Calculated properties

| Crystal | Case | Method | Remark | Result |
|---|---|---|---|---|
| β-Si₃N₄(0001) (NH₂: 6.0 nm⁻², NH: 6.0 nm⁻²) | etch step (*N)2(*NH)SiH + HF(g) → (*N)2(*NH)SiF + H2(g) (HF replacing H), 1.50 nm² surface cell | HSE06-D3(BJ)//r2SCAN+rVV10 | - | theoretical electronic gap of the starting thin slab model, counting surface states 4.24 eV; E_HOMO − E_vac of the slab before reaction -4.95 eV; lowest unoccupied level of the slab relative to the vacuum level before reaction -0.71 eV; theoretical thin-slab bandgap (transition state, surface states included) 4.39 eV; theoretical HOMO–LUMO gap of the thin slab after the step (including surface states, any gaseous product removed) 4.31 eV; position of the slab's highest occupied electronic level after the step and loss of any gaseous product (vacuum level set to zero) -5.04 eV |
| (101) surface of α-cristobalite SiO₂ with a single-silanol density of 4.9 nm⁻² | etch step (*O)SiF3 + CH3F(g) → *OCH3 + SiF4(g) (CH3F breaking the last Si-O back bond; once the site has reacted with 2 HF), 1.63 nm² surface cell | r2SCAN+rVV10 | the saddle covers only a later part of the step | theoretical thin-slab bandgap (transition state, surface states included) 2.96 eV |
| Si(110):F (1 F per top Si) | etch step (*Si)(*SiF)2SiF + HF(g) → (*SiF)2SiF2 + *SiH (HF breaking the Si-Si back bond), 1.25 nm² surface cell | HSE06-D3(BJ)//r2SCAN+rVV10 | its k-points omit Γ, so the gap may be too wide | theoretical electronic gap of the starting thin slab model, counting surface states 2.43 eV; E_HOMO − E_vac of the slab before reaction -7.38 eV; lowest unoccupied level of the slab relative to the vacuum level before reaction -4.95 eV; theoretical thin-slab bandgap (transition state, surface states included) 2.45 eV; theoretical thin-slab energy gap with the products still on the surface, taking surface states into account 2.47 eV |
| (001)-oriented Si with an otherwise Cl-saturated 2×1 surface reconstruction | reaction CH3* + H* → CH4(g) (recombinative desorption) at the two atoms of one dimer (Ge-CH3 and Ge-H), 2.36 nm² supercell | HSE06-D3(BJ)//r2SCAN+rVV10 | its k-points omit Γ, so the gap may be too wide | theoretical E_gap (thin slab, incl. surface states, before reaction) 2.29 eV; E_HOMO − E_vac of the slab before the reaction step -6.55 eV; slab LUMO energy relative to vacuum before the reaction step -4.26 eV; theoretical electronic gap of the thin slab model with its surface states in the TS structure 2.03 eV; theoretical post-reaction bandgap of the thin slab with surface states included and any volatile product desorbed 1.65 eV; ε_HOMO of the product slab relative to the vacuum level after removal of any volatile product -6.52 eV |